La2Pd4Ge3As (P4mm); DFT-r2SCAN; Ge 4s PDOS per atom integrated over occupied states 1.4; mean energy of the filled germanium 4s states measured from the Fermi level -8.94 eV; Ge 4p PDOS per atom integrated over occupied states 2.8; mean energy of the filled germanium 4p states measured from the Fermi level -3.21 eV; As 4s PDOS per atom integrated over occupied states 1.5; mean energy of the filled arsenic 4s states measured from the Fermi level -11.66 eV
Ni2ZrIn (No. 51); DFT-r2SCAN; Ni 3d PDOS per atom integrated over occupied states 8.8; mean energy of the filled nickel 3d states measured from the Fermi level -2.19 eV; Zr 4d PDOS per atom integrated over occupied states 3.1; mean energy of the filled zirconium 4d states measured from the Fermi level -2.51 eV; In 5s PDOS per atom integrated over occupied states 1.1; mean energy of the filled indium 5s states measured from the Fermi level -6.48 eV
HfVCr4 (No. 216); DFT-r2SCAN; Hf 5d PDOS per atom integrated over occupied states 3.1; mean energy of the filled hafnium 5d states measured from the Fermi level -2.17 eV; V 3d PDOS per atom integrated over occupied states 3.8; mean energy of the filled vanadium 3d states measured from the Fermi level -1.61 eV; Cr 3d PDOS per atom integrated over occupied states 5.2; mean energy of the filled chromium 3d states measured from the Fermi level -2.01 eV
Cd3(BO3)(PO4) (No. 33); DFT-r2SCAN; O 2p PDOS per atom integrated over occupied states 5.1; band center ε_2p − E_VBM of occupied O states -2.86 eV
BaMg3Ag2 (No. 12); DFT-r2SCAN; Ba 5p PDOS per atom integrated over occupied states 6.0; mean energy of the filled barium 5p states measured from the Fermi level -14.18 eV; Ag 4d PDOS per atom integrated over occupied states 9.9; mean energy of the filled silver 4d states measured from the Fermi level -5.19 eV
Li5MgAu6 (No. 10); DFT-r2SCAN; Au 5d PDOS per atom integrated over occupied states 9.8; mean energy of the filled gold 5d states measured from the Fermi level -4.57 eV
Rb2SrCeBr8 (No. 10); r2SCAN+rVV10; Rb 4p PDOS per atom integrated over occupied states 6.0; band center ε_4p − E_VBM of occupied Rb states -9.24 eV; Ce 5d PDOS per atom integrated over occupied states 2.0; Ce 4f PDOS per atom integrated over occupied states 1.0; band center ε_4f − E_VBM of occupied Ce states -1.30 eV; Br 4p PDOS per atom integrated over occupied states 5.5
Ti4NSe5 (No. 12); DFT-r2SCAN; Ti 3d PDOS per atom integrated over occupied states 2.6; mean energy of the filled titanium 3d states measured from the Fermi level -2.51 eV; N 2p PDOS per atom integrated over occupied states 4.2; mean energy of the filled nitrogen 2p states measured from the Fermi level -5.11 eV; Se 4p PDOS per atom integrated over occupied states 4.4; mean energy of the filled selenium 4p states measured from the Fermi level -3.08 eV
RbCu2SbBr6 (No. 148); r2SCAN+rVV10; Rb 4p PDOS per atom integrated over occupied states 6.0; band center ε_4p − E_VBM of occupied Rb states -10.77 eV; Cu 3d PDOS per atom integrated over occupied states 9.8; band center ε_3d − E_VBM of occupied Cu states -0.73 eV; Sb 5s PDOS per atom integrated over occupied states 2.0; band center ε_5s − E_VBM of occupied Sb states -8.44 eV
TaVPt2 (No. 123); DFT-r2SCAN; Ta 5d PDOS per atom integrated over occupied states 4.0; mean energy of the filled tantalum 5d states measured from the Fermi level -2.95 eV; V 3d PDOS per atom integrated over occupied states 3.9; mean energy of the filled vanadium 3d states measured from the Fermi level -1.63 eV; Pt 5d PDOS per atom integrated over occupied states 8.8; mean energy of the filled platinum 5d states measured from the Fermi level -4.42 eV
La2Pt4In3Sn (No. 115); DFT-r2SCAN; La 5d PDOS per atom integrated over occupied states 1.9; mean energy of the filled lanthanum 5d states measured from the Fermi level -2.49 eV; La 4f PDOS per atom integrated over occupied states 0.2; mean energy of the filled lanthanum 4f states measured from the Fermi level -1.83 eV; Pt 5d PDOS per atom integrated over occupied states 9.0; mean energy of the filled platinum 5d states measured from the Fermi level -3.27 eV
BaAl2(P2O7)2 (P-1); DFT-r2SCAN; O 2p PDOS per atom integrated over occupied states 5.1; band center ε_2p − E_VBM of occupied O states -2.92 eV
Li2BeCl4 (No. 121); DFT-r2SCAN; Cl 3p PDOS per atom integrated over occupied states 5.5; band center ε_3p − E_VBM of occupied Cl states -1.22 eV
C16H13NO4 (P-1); r2SCAN+rVV10; C 2p PDOS per atom integrated over occupied states 2.8; band center ε_2p − E_VBM of occupied C states -4.95 eV; H 1s PDOS per atom integrated over occupied states 0.7; band center ε_1s − E_VBM of occupied H states -5.67 eV; O 2p PDOS per atom integrated over occupied states 4.4; band center ε_2p − E_VBM of occupied O states -4.03 eV
ordered RhGa0.2Al0.8 (No. 123); DFT-r2SCAN; Al 3p PDOS per atom integrated over occupied states 2.0; mean energy of the filled aluminum 3p states measured from the Fermi level -4.90 eV
AuTa2S6 (No. 12); r2SCAN+rVV10; Au 5d PDOS per atom integrated over occupied states 9.1; mean energy of the filled gold 5d states measured from the Fermi level -5.77 eV; Ta 5d PDOS per atom integrated over occupied states 3.7; S 3p PDOS per atom integrated over occupied states 4.4; mean energy of the filled sulfur 3p states measured from the Fermi level -3.89 eV
CsKSnO3 (No. 15); DFT-r2SCAN; Sn 5p PDOS per atom integrated over occupied states 1.0; band center ε_5p − E_VBM of occupied Sn states -2.95 eV; O 2p PDOS per atom integrated over occupied states 5.1; band center ε_2p − E_VBM of occupied O states -1.51 eV
Y3NiTe (C2/m); r2SCAN+rVV10; Y 4d PDOS per atom integrated over occupied states 2.1; mean energy of the filled yttrium 4d states measured from the Fermi level -1.79 eV; Ni 3d PDOS per atom integrated over occupied states 8.8; mean energy of the filled nickel 3d states measured from the Fermi level -2.06 eV; Te 5s PDOS per atom integrated over occupied states 1.7; mean energy of the filled tellurium 5s states measured from the Fermi level -12.40 eV
C12H16Cl3N8Ru (No. 15); r2SCAN+rVV10; Ru 4d PDOS per atom integrated over occupied states 6.5; band center ε_4d − E_VBM of occupied Ru states -2.29 eV; C 2p PDOS per atom integrated over occupied states 2.7; band center ε_2p − E_VBM of occupied C states -6.09 eV; N 2p PDOS per atom integrated over occupied states 3.6; band center ε_2p − E_VBM of occupied N states -6.64 eV
EuOsIrSi2 (No. 119); DFT-r2SCAN; Ir 5d PDOS per atom integrated over occupied states 8.1; mean energy of the filled iridium 5d states measured from the Fermi level -3.40 eV; Si 3p PDOS per atom integrated over occupied states 2.7; mean energy of the filled silicon 3p states measured from the Fermi level -3.98 eV
KAgRe2O8 (No. 12); DFT-r2SCAN; K 3p PDOS per atom integrated over occupied states 6.0; band center ε_3p − E_VBM of occupied K states -11.80 eV; Ag 4d PDOS per atom integrated over occupied states 9.9; band center ε_4d − E_VBM of occupied Ag states -1.13 eV; Re 5d PDOS per atom integrated over occupied states 3.9; band center ε_5d − E_VBM of occupied Re states -5.40 eV
C13H15N3O2 (No. 2); r2SCAN+rVV10; C 2p PDOS per atom integrated over occupied states 2.7; band center ε_2p − E_VBM of occupied C states -5.41 eV; H 1s PDOS per atom integrated over occupied states 0.6; band center ε_1s − E_VBM of occupied H states -6.03 eV; O 2p PDOS per atom integrated over occupied states 4.4; band center ε_2p − E_VBM of occupied O states -4.70 eV
RbAg3SeS (C2/m); DFT-r2SCAN; Rb 4p PDOS per atom integrated over occupied states 6.0; band center ε_4p − E_VBM of occupied Rb states -11.28 eV; Ag 4d PDOS per atom integrated over occupied states 9.8; band center ε_4d − E_VBM of occupied Ag states -3.97 eV; Se 4p PDOS per atom integrated over occupied states 5.0; band center ε_4p − E_VBM of occupied Se states -2.60 eV
YPd4In (No. 216); DFT-r2SCAN; In 5p PDOS per atom integrated over occupied states 1.9; mean energy of the filled indium 5p states measured from the Fermi level -3.48 eV
LaTiO3Br (No. 12); DFT-r2SCAN; O 2p PDOS per atom integrated over occupied states 4.8; band center ε_2p − E_VBM of occupied O states -1.83 eV; Br 4p PDOS per atom integrated over occupied states 5.4; band center ε_4p − E_VBM of occupied Br states -1.11 eV
Y5Ni2Se2 (Cmce); DFT-r2SCAN; Y 4d PDOS per atom integrated over occupied states 2.1; mean energy of the filled yttrium 4d states measured from the Fermi level -2.15 eV; Ni 3d PDOS per atom integrated over occupied states 8.8; mean energy of the filled nickel 3d states measured from the Fermi level -1.96 eV; Se 4p PDOS per atom integrated over occupied states 4.7; mean energy of the filled selenium 4p states measured from the Fermi level -4.61 eV
Li2Pb2CuB4O10 (C2/c); r2SCAN+U; B 2p PDOS per atom integrated over occupied states 1.1; band center ε_2p − E_VBM of occupied B states -5.29 eV; O 2p PDOS per atom integrated over occupied states 5.0; band center ε_2p − E_VBM of occupied O states -3.55 eV
Mg8Rh2Ir (No. 12); DFT-r2SCAN; Rh 4d PDOS per atom integrated over occupied states 9.0; mean energy of the filled rhodium 4d states measured from the Fermi level -2.10 eV; Ir 5d PDOS per atom integrated over occupied states 8.7; mean energy of the filled iridium 5d states measured from the Fermi level -2.16 eV
YSiSe3 (P21/c); DFT-r2SCAN; Y 4d PDOS per atom integrated over occupied states 1.6; Si 3p PDOS per atom integrated over occupied states 2.4; Se 4p PDOS per atom integrated over occupied states 4.6; band center ε_4p − E_VBM of occupied Se states -2.41 eV
CeRhSn (P-62m); DFT-r2SCAN; Sn 5s PDOS per atom integrated over occupied states 1.3; mean energy of the filled tin 5s states measured from the Fermi level -7.56 eV; Sn 5p PDOS per atom integrated over occupied states 2.6; mean energy of the filled tin 5p states measured from the Fermi level -2.58 eV
Ca5AuSi2 (No. 140); DFT-r2SCAN; Au 5d PDOS per atom integrated over occupied states 9.9; mean energy of the filled gold 5d states measured from the Fermi level -4.51 eV; Si 3p PDOS per atom integrated over occupied states 4.0; mean energy of the filled silicon 3p states measured from the Fermi level -1.87 eV
BaFe2C2 (No. 139); DFT-r2SCAN; Ba 5p PDOS per atom integrated over occupied states 5.9; mean energy of the filled barium 5p states measured from the Fermi level -14.06 eV; Fe 3d PDOS per atom integrated over occupied states 6.8; mean energy of the filled iron 3d states measured from the Fermi level -2.71 eV; C 2p PDOS per atom integrated over occupied states 3.5; mean energy of the filled carbon 2p states measured from the Fermi level -4.20 eV